Crystal, Symmetry, Case, Method, Remark, Result
an extra Zn atom in amorphous SiBCN with 8% H, -, "charge +2, mean over cells' lowest sites", r²SCAN, the glass is a bond-switching model; charge or spin leaves the guest in some cells; the guest binds to a flaw of the glass in some cells, Zn Bader charge 1.17 e; total magnetic moment 0.0 μB
monoclinic gallium sesquioxide, -, "Ge_{Ga}–Zn_{Ga} center, charge 0, on the Ga site with 4 O at 1.84 to 1.87 Å, atom: Zn with 4 O at 1.90 to 1.97 Å, part of the defect", r²SCAN, -, net Bader charge on Zn in the ground state 1.32 e
zirconium disilicide, Cmcm, Zn_{Zr}, r²SCAN, -, net Bader charge of zinc 0.34 e; magnetic moment on the Zn atom 0 μB; relaxation volume ΔV_rel 1.0 Å3; shortest Zn-Si interatomic distance 2.38 Å
hydroxyl-covered wurtzite-type ZnO(0001) bearing 5.6 bridge-bonded OH groups per square nanometer, -, "surface Zn atom (bonded to 3 O, and to C of the adsorbate; 1.0 Å below the adsorbate-free surface's top heavy atom) beside reacted AlEt3 (split into C4H10Al (on O) and C2H5 (on Zn)), surface concentration Γ = 0.92 nm⁻²", r2SCAN on r2SCAN+rVV10 geometries, the slab has an unscreened polarization field; other products may be lower, "net Bader charge of the zinc atom in the ground state 1.09 e; Bader charge on core-ionised Zn, counting the hole's positive charge 1.67 e"
Zn atom inserted into amorphous Y2O3, -, "q = +1, average of the lowest-energy sites of the cells", r²SCAN, a learned potential made the glass, Zn Bader charge 0.66 e; total magnetic moment 1 μB